DFT results

bcc Nb(111) slab, 6.6 Å slab by LDA => work function 3.88 eV [measured: work function = 4.36 eV (bcc, single crystal, (111) face)]
PbZrS2F2, neutral Pb-on-Zr antisite in a sheet, 24-atom cell by PBE (remark: doubtful) => work function 6.91 eV
MoTa, (010)-oriented slab, ~9 Å thick ({110} of the parent cubic lattice), outermost Ta replaced by W by r2SCAN => work function 4.62 eV
Ni2SiGe(010) slab (Pmc21), 11.3 Å slab by rev-vdW-DF2 => work function 4.59 eV